At the r2SCAN+rVV10 level, Ga4NiTi5 in P4/mmm, tetragonal shows a volume of 14.8 Å³/atom.